First-principles data

## CsPbO₆I (space group #149)
GGA-PBEsol results
static permittivity: 8.8

## ordered TaW₀.₅Mo₁.₅ (space group #123)
PET-OMat-S (machine-learned potential) results
volume: 16.5 Å³/atom

## Sn₂Ge₃Se₂TeS₂ (space group #8)
GGA-PBEsol results
hole mass (harmonic mean over directions): 0.173 m_e
highest zone-centre vibration of the computed cell: 216.8 cm⁻¹

## Bi₃ScSe₃Te₃ (space group #160)
optPBE-vdW results
volume: 32.2 Å³/atom

## Pt₃B₂ (space group #167)
GGA-PBEsol results
lattice constant a: 5.946 Å
lattice constant c: 11.82 Å
density: 16.71 g/cm³
mean distance to the nearest neighbour: 2.158 Å

## SrMg₂Zr₂O₇ (space group #44)
AK13 results
mean electron mass: 0.65 m_e

## CdSnPAs (space group #24), -2% isotropic strain within the (100) plane
HISS results
calculated smallest direct gap: 1.195 eV
energy relative to the unstrained cell: 6.197 meV/atom
mean in-plane stress, positive in tension: -1.923 GPa

## ordered W₀.₅Mo₀.₅Si₂ (space group #123)
GGA-PBEsol results
resistivity from phonons at 300 K (in the basal plane): 15.69 μΩ cm
resistivity from phonons at 300 K (along c): 10.75 μΩ cm
electron-phonon coupling constant λ: 0.093
electrons' mean free path at 300 K: 38.10 nm